Computed values

Calculations on the reaction O-H* + HfCl4 → O-HfCl3* + HCl at a full inhibitor layer of butanethiol (bound by BuSH → C4H9S* + H*; 0.7 per nm²) on dried amorphous SiO2, with strained, exposed Si and 1.4 free OH per nm² (1.45 nm² cell) with r²SCAN+rVV10 (remark: not checked against measurements; one patch of a glass that a learned potential made; the slab has a lower form) yield a transition-state energy referenced to the reactants at infinite separation of -0.28 eV, a ΔE‡ (from the adsorbed state) of 0.77 eV, a shift of the transition-state energy by the inhibitor, inhibited less uninhibited surface, each at its best site of 0.05 eV, an adsorbed-product state energy with respect to the isolated reactants of -0.41 eV and an overall reaction energy, separated reactants to separated products of -0.09 eV.